the reaction IrCp(CO)2* → IrCp(CO)* + CO* on Ir(111) precovered with 5.6 CO per nm², 1.61 nm² cell by harmonic transition-state theory on optB88-vdW//rev-vdW-DF2 (remark: the same calculation in rev-vdW-DF2 missed its lab check on clean surfaces' barriers; may be too fast, as any rise to the separated fragments isn't counted) => log10 of the unblocked reaction probability per gas-surface encounter at 300 °C (no blocking by the layer) 0.0